* InMoO4 (C2/c, no. 15): r²SCAN+U shifted to the HSE06 gap refractive index n (λ → ∞) 2.37, high-frequency dielectric constant ε_∞ 5.61, index of refraction at 589 nm 2.55, long-wavelength refractive-index anisotropy 0.186, birefringence at a wavelength of 589 nm 0.256, photon energy hν at the 1 per micron onset of direct absorption 2.25 eV
* Cs3Pm3PaS8 (R-3m): r²SCAN+rVV10 shifted to the HSE06 gap refractive index n (λ → ∞) 2.09, high-frequency dielectric constant ε_∞ 4.38, index of refraction at 589 nm 2.17, long-wavelength refractive-index anisotropy 0.114, birefringence at a wavelength of 589 nm 0.181, photon energy hν at the 1 per micron onset of direct absorption 1.98 eV